{"formula": "free-standing (111) slab of polar orthorhombic (Pca21) Hf₀.₅Zr₀.₅O₂ with 5 cation layers", "case": "polar axis c, Hf and Zr in alternate planes, with 3 NH3 taken up on each face per 45 Å² cell", "xc": "r2SCAN+rVV10", "remark": "not checked against measurements", "effective coordination number (ECoN) of cation layer 1 from the positive polar face": 6.3, "effective coordination number (ECoN) of cation layer 2 from the positive polar face": 6.7, "effective coordination number (ECoN) of cation layer 3 from the positive polar face": 6.6, "effective coordination number (ECoN) of cation layer 4 from the positive polar face": 6.6, "effective coordination number (ECoN) of cation layer 5 from the positive polar face": 6.5}